Simulation summary

Within DFT (r2SCAN), the hexagonal Ca2PdAl3(10-10) surface [#194] (4.8-Å-thick slab) is found to have a density of electronic states g(E) within roughly 0.2 eV on either side of the Fermi level of 0.842 states/eV per atom.
Within DFT (r2SCAN), a neutral W vacancy in tetragonal ordered W0.5Mo1.5N [#115] (supercell size: 24 atoms) is found to have a density of electronic states g(E) within roughly 0.4 eV on either side of the Fermi level of 0.532 states/eV per atom.
the orthorhombic SrCa2Te3(001) surface [#71] (20.4-Å-thick slab) was studied in hybrid DFT (HSE06), where its calculated energy band gap equals 2.04 eV.
the tetragonal PtPd5Ag4(110) surface [#123] (5.9-Å-thick slab) was studied in HSE12s, where its work function φ equals 4.79 eV.
K2RbAuBr2 [Imm2] was studied in hybrid DFT (HSE06), where its ΘD (elastic) equals 131.0 K.
A neutral Re vacancy in LiReO3 [R3c] (40-atom cell, from the pure elements) was studied in hybrid DFT (HSE06) (remark: doubtful: it includes the strain energy of another functional's geometry), where its defect formation enthalpy ΔHf equals -0.29 eV.
Within vdW-DF3-opt2, the rhombohedral Ga4BAs3Sb2(11-20) surface [#160] (8.0-Å-thick slab) is found to have a VBM depth below vacuum of 4.96 eV.
Within DFT (r2SCAN), Zn2GeSi2O8 [C2/m] is found to have a volume of 10.8 Å3/atom.
A neutral Ga vacancy in trigonal In5GaP5As [#156] (48-atom supercell, referenced to the pure elements) was studied in DFT (PBEsol) (remark: doubtful), where its defect formation enthalpy ΔHf equals 3.95 eV.
A P substitutional on C in cubic Rb2HgC4N4 (on 1 of 16 sublattice sites) was studied in DFT (r2SCAN), where its cell spin magnetic moment equals 1 Bohr magnetons and its largest local spin magnetic moment μ_spin equals 0.295 Bohr magnetons.
Within DFT (PBEsol), ScMo2Al4 [I4/mmm] is found to have a C33 of 313.4 GPa, a C44 of 78.45 GPa, a νH of 0.239, a vL (polycrystal) of 7.269 km/s, a vt (polycrystal) of 4.258 km/s and a ΘD (elastic) of 554.3 K.
the zinc-blende boron phosphide(110) surface (14.4-Å-thick slab) was studied in DFT-LDA, where its VBM depth below vacuum equals 5.69 eV.
monoclinic Fe5Pt4Pd [#10] was studied in PET-OMat-S (machine-learned potential) (remark: without LO-TO splitting), where its highest phonon wavenumber at q = 0 (without LO–TO splitting) equals 278 cm^-1.
tetragonal Mg2Sc2Ir4B [#139] was studied in GAM, where its density of electronic states g(E) within roughly 0.2 eV on either side of the Fermi level equals 0.314 states/eV per atom.
Within TASK, the orthorhombic Sr2HgAsSb(100) surface [#36] (6.9-Å-thick slab) is found to have a VBM depth below vacuum of 3.80 eV.
trigonal Ta2WN3 [#143] was studied in hybrid DFT (HSE06), where its density of electronic states g(E) within roughly 0.4 eV on either side of the Fermi level equals 0.306 states/eV per atom.
Within BLYP, a neutral N vacancy in hexagonal Ti4SnBiN2 [#187] (32-atom supercell, referenced to the pure elements) (remark: doubtful: it includes the strain energy of another functional's geometry) is found to have a defect formation enthalpy ΔHf of 4.02 eV.
the monoclinic BeZn3SeTe3(010) surface [#8] (8.3-Å-thick slab) was studied in DFT (r2SCAN), where its CBM depth below vacuum equals 3.12 eV.
the tetragonal BaGa2Ge2(100) surface [#139] (8.9-Å-thick slab) was studied in WC, where its density of electronic states g(E) within roughly 0.2 eV on either side of the Fermi level equals 0.394 states/eV per atom.
Within DFT-LDA, a neutral Se vacancy (site 2 of 2) in orthorhombic ordered ZnSe0.5Te0.5 [#25] (24-atom supercell, referenced to the pure elements) (remark: doubtful: it includes the strain energy of another functional's geometry) is found to have a defect formation enthalpy ΔHf of 3.66 eV.
Within r2SCAN+D3(BJ), hexagonal Ta3TeI7 [#186] is found to have a unit cell dimension a of 7.624 Å and a unit cell dimension c of 14.05 Å.
The (110) surface of TiVRhGa [F-43m] (6.5 Å film) was studied in r2SCAN+D3(BJ)-ATM, where its net spin moment equals 0.75 μB/atom.
the cubic AuSnSb(001) surface [#198] (13.3-Å-thick slab) was studied in r2SCAN+SOC (remark: doubtful), where its density of electronic states g(E) within roughly 0.2 eV on either side of the Fermi level equals 0.287 states/eV per atom.
Within r2SCAN+D3(BJ)-ATM, a Sr substitutional on K in cubic K2HfTaO6 [#225] (on 1 of 8 sublattice sites) is found to have a density of electronic states g(E) within roughly 0.4 eV on either side of the Fermi level of 0.421 states/eV per atom.
the monoclinic Y8ZnAl2(100) surface [#12] (8.8-Å-thick slab) was studied in r2SCAN+SOC, where its density of electronic states g(E) within roughly 0.2 eV on either side of the Fermi level equals 0.978 states/eV per atom.
Within PET-OMat-S+D3(BJ) (machine-learned potential), orthorhombic BiSbSe3 [#31] (remark: without LO-TO splitting) is found to have a highest phonon wavenumber at q = 0 (without LO–TO splitting) of 201 cm^-1.
The (110) surface of Pt2NiAg [P4/mmm] (7.7 Å film) was studied in DFT (PBEsol), where its density of electronic states g(E) within roughly 0.2 eV on either side of the Fermi level equals 1.292 states/eV per atom, its spin polarisation in the vicinity of the Fermi level equals -52.28 % and its largest local spin magnetic moment μ_spin equals 0.803 Bohr magnetons.
A (10-10) film of ordered Ba0.5Sr0.5 (approximately 11 Å thick, with Ca on the outermost Ba sites) was studied in HSEsol, where its calculated energy band gap equals 0.00 eV.
the rhombohedral Ru2Pt3(10-11) surface [#166] (9.4-Å-thick slab) was studied in r2SCAN+SOC, where its calculated energy band gap equals 0.00 eV.
A Nb substitutional on Mo in hexagonal Ni2Mo3O8 [#186] (on 1 of 6 sublattice sites) was studied in DFT (r2SCAN) (remark: doubtful: the cells may differ in a second way, such as a distortion that only some of them made, so their differences needn't come from the stated change), where its unit cell dimension a equals 5.814 Å, its unit cell dimension c equals 9.951 Å, its average distance from the dopant site to its 6 nearest neighbors equals 2.034 Å and its change in cell volume per atom equals 2.282 %.
A neutral Y vacancy in Ca3Y3AgS8 [R-3m] (30-atom cell, from the pure elements) was studied in r2SCAN+rVV10, where its defect formation enthalpy ΔHf equals 6.44 eV.
Within DFT (r2SCAN), a Mn substitutional on Ti in tetragonal PTO [#99] (on 1 of 8 sublattice sites) is found to have a unit cell dimension a of 3.853 Å, a unit cell dimension c of 4.331 Å, an average distance from the dopant site to its 5 nearest neighbors of 1.883 Å and a change in cell volume per atom of -2.924 %.